Hf<sub>2</sub>NbGa in P4/mmm, no. 123 / PET-MAD-S 1.6 (machine-learned potential) / lowest optical phonon at the zone centre (negative if imaginary): 87.93 cm⁻¹
MgAu3Zn4 in C2/m, (010) surface, 7.3 Å film / BEEF-vdW (remark: doubtful) / density of states within about 0.2 eV of the Fermi level: 0.335 states/eV per atom
NiAgAl<sub>2</sub>(110) surface in P4/mmm, no. 123, 12.3 Å slab / DFT (PBEsol) / density of states within about 0.2 eV of the Fermi level: 0.284 states/eV per atom
Y2Sc5N7 in C2/m, (100) surface, 10.2 Å film / r²SCAN+SOC (remark: doubtful: it includes the strain energy of another functional's geometry) / surface energy: 1.45 J/m²
Mg<sub>2</sub>ZnS<sub>2</sub>Se in Cmc2<sub>1</sub>, no. 36 / DFT (PBEsol) / lowest optical phonon at the zone centre (negative if imaginary): 63.35 cm⁻¹
Ti6SnSb2 in P-62m, (10-10) surface, 12.4 Å film / r²SCAN+SOC / theoretical band gap: 0.00 eV
CoPt<sub>2</sub>Cu in P4/mmm, no. 123 / HSE06 hybrid DFT / net moment: 0.68 μB per atom
Al<sub>4</sub>P<sub>2</sub>BiAs in I-4, no. 82 / MS-PBEl / mean electron mass: 0.26 electron masses
LaLuCu<sub>2</sub>O<sub>2</sub>Se<sub>2</sub> in P4mm, no. 99, point defect P<sub>O</sub>, 1 out of 8 / HSE06 hybrid DFT (remark: doubtful: it includes the strain energy of another functional's geometry) / substitution energy: 7.97 eV
CoPdSi in P4/nmm, no. 129, point defect V<sub>Pd</sub><sup>0</sup>, periodic cell with 24 atoms / r2SCAN meta-GGA / density of states within about 0.4 eV of the Fermi level: 0.831 states/eV per atom
CdGa<sub>2</sub>SiAs<sub>4</sub> in I-42m, no. 121 / r2SCAN meta-GGA / mean electron mass: 0.06 electron masses
Rb2RhF6 in P-3m1, K substituting for Rb, 1 in 6 / r²SCAN+D3(BJ) / net spin moment of the cell: 3 μB / largest spin moment on one atom: 0.649 μB
K<sub>2</sub>TeI<sub>3</sub>Br in Fmm2, no. 42 / PET-MAD-S 1.6 (machine-learned potential) / transverse speed of sound in a polycrystal: 1.158 km/s / elastic Debye temperature: 110.3 K
Ti4MnCo in P2/m / mBEEF / density of states within about 0.4 eV of the Fermi level: 1.089 states/eV per atom
Co<sub>4</sub>NiCu<sub>3</sub> in R-3m, no. 166, point defect V<sub>Ni</sub><sup>0</sup>, supercell size: 32 atoms, reference: pure elements / DFT-LDA (remark: doubtful: it includes the strain energy of another functional's geometry) / defect formation energy: 1.84 eV
ordered Cd<sub>0.125</sub>Zn<sub>0.875</sub>O in Amm2, no. 38, point defect Ni<sub>Zn</sub> (site 1 of 4), 1 out of 14 / r²SCAN+rVV10 / net spin moment of the cell: 2 μB / largest spin moment on one atom: 1.624 μB
NiCu<sub>3</sub>O<sub>6</sub> in Cmmm, no. 65 / PBEsol+DMFT / largest lasting moment of a d shell in the paramagnet: 1.167 μB / largest instantaneous moment of a d shell: 1.541 μB
Cu<sub>5</sub>Si in P-62m, no. 189, point defect V<sub>Si</sub><sup>0</sup>, 36-atom supercell, Si-rich conditions / vdW-DF2 (remark: doubtful: it includes the strain energy of another functional's geometry) / defect formation energy: -0.63 eV
CoPt2Cu2 in R3m, (11-20) surface, 4.0 Å film / r2SCAN meta-GGA / net moment: 0.60 μB per atom
Hf<sub>3</sub>FePt<sub>12</sub> in P4/mmm, no. 123, point defect Zr<sub>Hf</sub> (site 1 of 2), 1 out of 6 / optPBE-vdW (remark: doubtful: it includes the strain energy of another functional's geometry) / substitution energy: 0.19 eV
HfSnS<sub>4</sub> in C2/c, no. 15, 2D sheet, 2 ML / HLE17 / electron affinity: 6.99 eV
PtSSe, 2D sheet / r²SCAN+SOC (remark: doubtful) / ionization potential: 6.50 eV
Mg4Pb4TeS3Se4 in P1 / HSE06 hybrid DFT / energy of formation: -0.92 eV per atom
CoPt3 in Pm-3m, Pd substituting for Co, 1 in 8 / r²SCAN+rVV10 / density of states within about 0.4 eV of the Fermi level: 0.836 states/eV per atom / spin polarisation near the Fermi level: -15.49 % / largest spin moment on one atom: 2.299 μB
RhAsP(110) surface in P2<sub>1</sub>/c, no. 14, 8.0 Å slab / DFT-LDA / work function: 4.72 eV
AgCu<sub>8</sub>(10-11) surface in R-3, no. 148, 15.1 Å slab / SG4 / density of states within about 0.2 eV of the Fermi level: 0.302 states/eV per atom
1T-NbS<sub>2</sub>, point defect Ru<sub>Nb</sub>, 1 out of 9 / rev-vdW-DF2 (remark: doubtful: it includes the strain energy of another functional's geometry) / substitution energy: 1.79 eV
TaIrCoAl in R3m, no. 160 / DFT (PBEsol) / lattice constant a: 4.301 Å / lattice constant c: 10.52 Å
V<sub>5</sub>Al<sub>2</sub>C<sub>3</sub> in R-3m, no. 166, point defect Va<sub>C</sub><sup>0</sup> (site 1 of 2), supercell size: 40 atoms, reference: pure elements / r²SCAN+D3(BJ)-ATM / defect formation energy: 2.73 eV
MgMo3S4 in P-1, Sc substituting for Mg, 1 in 4 / r²SCAN+D3(BJ) / net spin moment of the cell: 1 μB / largest spin moment on one atom: 0.288 μB
Ca2AuN(110) slab in #63, 10.3 Å film / r2SCAN meta-GGA / mean distance to the nearest neighbour: 2.446 Å / distance between the film's outermost nuclei: 8.966 Å / shortest distance between two atoms: 2.195 Å
Ti<sub>3</sub>Nb<sub>3</sub>C<sub>2</sub>As<sub>2</sub> in Cm, no. 8 / r2SCAN meta-GGA / density of states within about 0.4 eV of the Fermi level: 0.466 states/eV per atom / energy of mixing from Nb3CAs and Ti3CAs in the Cmcm structure: -10.80 meV/atom